rev-vdW-DF2 predicts that a MgCl$_{2}$-on-PtSe$_{2}$ parallel bilayer in AbC CaB stacking (sites lettered from the bottom, anions in capitals) (site letters run upward, cations lowercase and anions uppercase, layers constrained to equal in-plane lattice constants) (remark: not checked against measurements) has an electrostatic potential step (vacuum above minus below) of 110.3 mV.

HSE06-D3(BJ) on r2SCAN+rVV10 geometries gives a bilayer of boron phosphide on WSSe (Se-W-S from the bottom) midway between AbA Ba and AbA Cb stacking (site letters run upward, cations lowercase and anions uppercase, layers constrained to equal in-plane lattice constants) (remark: not checked against measurements) an electrostatic potential step (vacuum above minus below) of -646.9 mV.

rev-vdW-DF2 predicts that a bilayer of BiTeBr (Te-Bi-Br from the bottom) in AbC CbA stacking (anion positions in capital letters, lowest atomic plane first) (remark: not checked against measurements) has an electrostatic potential step (vacuum above minus below) of -1541.2 mV.

HSE06-D3(BJ) on r2SCAN+rVV10 geometries predicts that a bilayer of GaSe-type In2SSe (S-In-In-Se from the bottom) in AbbA AbbA stacking (anion positions in capital letters, lowest atomic plane first) (remark: not checked against measurements) has an electrostatic potential step (vacuum above minus below) of 396.2 mV.

optB86b-vdW gives a bilayer of PtSSe (S-Pt-Se from the bottom) on PtSe2 midway between AbC AbC and AbC BcA stacking (sites lettered from the bottom, anions in capitals, strained to a common lattice) (remark: not checked against measurements) an electrostatic potential step (vacuum above minus below) of 479.9 mV.

rev-vdW-DF2 gives a bilayer of GaSe-type GaInS2 (S-In-Ga-S from the bottom) on HfSe2 in AbC BaaB stacking (site letters run upward, cations lowercase and anions uppercase, layers constrained to equal in-plane lattice constants) (remark: not checked against measurements) an electrostatic potential step (vacuum above minus below) of 243.7 mV, an interlayer shear mode of rigid layers of 11.7 cm-1 and an interlayer breathing mode of rigid layers of 27.3 cm-1.

optB86b-vdW predicts that ZrSSe(S-Zr-Se)/ZrSe$_{2}$, halfway between AbC AcB and AbC BaC, ZrSSe on top and its atoms listed from the bottom (site letters run upward, cations lowercase and anions uppercase, layers constrained to equal in-plane lattice constants) (remark: not checked against measurements) has an electrostatic potential step (vacuum above minus below) of -42.4 mV.

rev-vdW-DF2 gives an antiparallel bilayer of CdI$_{2}$-type ZnBr$_{2}$ on SnS$_{2}$ with AbC AcB stacking (site letters run upward, cations lowercase and anions uppercase, layers constrained to equal in-plane lattice constants) (remark: not checked against measurements) an electrostatic potential step (vacuum above minus below) of 141.0 mV, an interlayer shear mode of rigid layers of 16.2 cm-1 and an interlayer breathing mode of rigid layers of 30.3 cm-1.

rev-vdW-DF2 predicts that a bilayer of HfSSe (S-Hf-Se from the bottom) in AbC AbC stacking (anion positions in capital letters, lowest atomic plane first) (remark: not checked against measurements) has an electrostatic potential step (vacuum above minus below) of -15.2 mV, an interlayer shear mode of rigid layers of 15.9 cm-1 and an interlayer breathing mode of rigid layers of 30.2 cm-1.

DFT (LDA) predicts that a stack of α-In2Se3 (fourfold side up), α-In2Se3 (fourfold side down) and α-In2Se3 (fourfold side down) (bottom to top) in AcBbA CaAbC BcCaB stacking (anion positions in capital letters, lowest atomic plane first) (remark: not checked against measurements; rough, as the gap is nearly or fully closed) has an electrostatic potential step (vacuum above minus below) of -672.6 mV and an out-of-plane 2D polarization (positive upward) of -5.955 pC/m.

HSE06-D3(BJ) on r2SCAN+rVV10 geometries gives an antiparallel bilayer of CdI2-type ZnCl2 on GaS in AbbA CbA stacking (site letters run upward, cations lowercase and anions uppercase, layers constrained to equal in-plane lattice constants) (remark: not checked against measurements) an electrostatic potential step (vacuum above minus below) of 78.0 mV.

rev-vdW-DF2 gives a bilayer of GaSe-type Ga2SSe (Se-Ga-Ga-S from the bottom) on ZrS2 midway between AbC AbbA and AbC BccB stacking (site letters run upward, cations lowercase and anions uppercase, layers constrained to equal in-plane lattice constants) (remark: not checked against measurements) an electrostatic potential step (vacuum above minus below) of -145.3 mV.

HSE06-D3(BJ) on r2SCAN+rVV10 geometries gives a bilayer of GaSe-type GaInS2 (S-Ga-In-S from the bottom) on ZrS2 midway between AbC AccA and AbC BaaB stacking (sites lettered from the bottom, anions in capitals, strained to a common lattice) (remark: not checked against measurements) an electrostatic potential step (vacuum above minus below) of -435.8 mV.

rev-vdW-DF2 predicts that a bilayer of GaSe-type Ga2SeTe (Se-Ga-Ga-Te from the bottom) on SnSe2 in AbC BaaB stacking (site letters run upward, cations lowercase and anions uppercase, layers constrained to equal in-plane lattice constants) (remark: not checked against measurements; rough, as the gap is nearly or fully closed) has an electrostatic potential step (vacuum above minus below) of 506.0 mV, an interlayer shear mode of rigid layers of 14.9 cm-1 and an interlayer breathing mode of rigid layers of 24.5 cm-1.

HSE06-D3(BJ) on r2SCAN+rVV10 geometries gives a bilayer of H-MoSTe (Te-Mo-S from the bottom) on H-MoSTe (S-Mo-Te from the bottom) in AbA BcB stacking (anion positions in capital letters, lowest atomic plane first) (remark: not checked against measurements) an electrostatic potential step (vacuum above minus below) of -19.1 mV.

optB86b-vdW predicts that a bilayer of ZrSSe (S-Zr-Se from the bottom) midway between AbC AbC and AbC BcA stacking (anion positions in capital letters, lowest atomic plane first) (remark: not checked against measurements) has an electrostatic potential step (vacuum above minus below) of -78.0 mV.

HSE06-D3(BJ) on r2SCAN+rVV10 geometries gives a parallel bilayer of GaSe-type InS in AbbA BccB stacking (sites lettered from the bottom, anions in capitals) (remark: not checked against measurements) an electrostatic potential step (vacuum above minus below) of 19.3 mV.

optB86b-vdW predicts that a bilayer of GaSe-type Ga2SeTe (Te-Ga-Ga-Se from the bottom) on ZrSe2 in AbC BccB stacking (site letters run upward, cations lowercase and anions uppercase, layers constrained to equal in-plane lattice constants) (remark: not checked against measurements; rough, as the gap is nearly or fully closed) has an electrostatic potential step (vacuum above minus below) of 10.0 mV, an interlayer shear mode of rigid layers of 11.6 cm-1 and an interlayer breathing mode of rigid layers of 27.8 cm-1.

optB86b-vdW gives a bilayer of GaSe-type GaInSe2 (Se-In-Ga-Se from the bottom) on ZrSe2 midway between AbC AccA and AbC BaaB stacking (sites lettered from the bottom, anions in capitals, strained to a common lattice) (remark: not checked against measurements) an electrostatic potential step (vacuum above minus below) of 291.4 mV.

HSE06-D3(BJ) on r2SCAN+rVV10 geometries gives bilayer MoSi$_{2}$N$_{4}$ in the parallel AbBcBbA BcCaCcB configuration (P = 1 GPa along the layer normal, ABC notation starting at the bottom, uppercase for anion sites) (remark: not checked against measurements) an electrostatic potential step (vacuum above minus below) of 154.9 mV.

optB86b-vdW predicts that a bilayer of GaSe-type GaInS2 (S-Ga-In-S from the bottom) on GaSe in AbbA AbbA stacking (sites lettered from the bottom, anions in capitals, strained to a common lattice) (remark: not checked against measurements) has an electrostatic potential step (vacuum above minus below) of -310.6 mV.

optB86b-vdW predicts that a bilayer of α-In2Se3-type Ga2Te3 (fourfold side down) in AbBcA BaAcB stacking (anion positions in capital letters, lowest atomic plane first) (remark: not checked against measurements; rough, as the gap is nearly or fully closed; a layer's own planes slip at some shifts, so it may keep its form only by symmetry) has an electrostatic potential step (vacuum above minus below) of -866.3 mV, an interlayer shear mode of rigid layers of 11.6 cm-1 and an interlayer breathing mode of rigid layers of 19.9 cm-1.

HSE06-D3(BJ) on r2SCAN+rVV10 geometries predicts that a bilayer of GaSe-type Ga2SSe (S-Ga-Ga-Se from the bottom) on GaS in AbbA AccA stacking (sites lettered from the bottom, anions in capitals, strained to a common lattice) (remark: not checked against measurements) has an electrostatic potential step (vacuum above minus below) of 211.5 mV.